Within r2SCAN, Pt substituting for Cu in CuAlSSe (space group R3m) (25% Pt) is found to have a lattice parameter a of 3.840 Å, a cell parameter along the c axis of 19.31 Å, a ⟨d_NN⟩ (dopant site, 3-fold coordination) of 2.350 Å and a ΔV/V (per-atom volumes) of 1.834 %.
monoclinic BST 50/50 (BaSrTi2O6) (space group Pm, no. 6) was studied in PBEsol, where its lattice parameter a equals 3.923 Å, its cell length b equals 7.843 Å and its cell parameter along the c axis equals 3.969 Å.
Within PBEsol, monoclinic AlCu2InO4 (space group C2/m, no. 12) is found to have a lattice parameter a of 11.51 Å, a cell length b of 3.048 Å, a cell parameter along the c axis of 5.411 Å, a mass density of 5.888 g cm⁻³, an average nearest-neighbor distance of 1.884 Å and a β (conventional cell) of 98.26 deg.
A (10-10) film of MoC (about 8 Å thick) was studied in PBEsol, where its lattice parameter a equals 2.886 Å, its cell length b equals 5.676 Å, its average nearest-neighbor distance equals 2.119 Å and its vertical height h between the lowest and highest atoms equals 6.124 Å.
A Hf-on-Ti substitution in orthorhombic titanium monosilicide (TiSi) (space group Cmmm, no. 65) (doped with 6.25% hafnium) was studied in r2SCAN, where its lattice parameter a equals 3.648 Å, its cell length b equals 4.217 Å, its cell parameter along the c axis equals 3.804 Å, its ⟨d_NN⟩ (dopant site, 12-fold coordination) equals 2.818 Å and its ΔV/V (per-atom volumes) equals 1.552 %.
Within PBEsol, tetragonal AlAsGa2P2 (space group I-4m2, no. 119) is found to have a lattice parameter a of 3.910 Å, a cell parameter along the c axis of 16.52 Å, a mass density of 3.989 g cm⁻³, an average nearest-neighbor distance of 2.382 Å and a closest atom–atom distance of 2.372 Å.
rhombohedral AlC2LiO6 (space group R-3, no. 148) was studied in LDA, where its lattice parameter a equals 4.493 Å and its cell parameter along the c axis equals 14.22 Å.
A P-on-Si substitution (site 4 of 7) in monoclinic C6Ge2Si7Sn (space group Pm, no. 6) (1-in-14 replacement) was studied in PBEsol, where its lattice parameter a equals 5.813 Å, its cell length b equals 3.272 Å, its cell parameter along the c axis equals 11.20 Å, its ⟨d_NN⟩ (dopant site, 2-fold coordination) equals 1.888 Å and its ΔV/V (per-atom volumes) equals 0.049 %.
A S-on-N substitution (site 1 of 4) in rhombohedral CHf2N4Ti3 (space group R3m, no. 160) (doped with 6.25% sulfur) was studied in PBEsol, where its lattice parameter a equals 3.102 Å, its cell parameter along the c axis equals 37.94 Å, its ⟨d_NN⟩ (dopant site, 6-fold coordination) equals 2.378 Å and its ΔV/V (per-atom volumes) equals 2.529 %.
Experimentally, Pt (Fm-3m) has a = 3.924 Å (291 K, X-ray diffraction) and a density of 21.45 g/cm³ (native platinum). Pt (space group Fm-3m) was studied in PBEsol, where its lattice parameter a equals 3.917 Å, its mass density equals 21.56 g cm⁻³, its average nearest-neighbor distance equals 2.770 Å and its closest atom–atom distance equals 2.770 Å.
Within r2SCAN, a Nb-on-W substitution in tetragonal tungstia (WO3) (space group P-42_1m, no. 113) (1-in-8 replacement) is found to have a lattice parameter a of 7.608 Å, a cell parameter along the c axis of 3.910 Å, a ⟨d_NN⟩ (dopant site, 6-fold coordination) of 1.979 Å and a ΔV/V (per-atom volumes) of 0.892 %.
Within r2SCAN, cubic Ca3F8Sr (space group Pm-3m, no. 221) is found to have a lattice parameter a of 5.541 Å.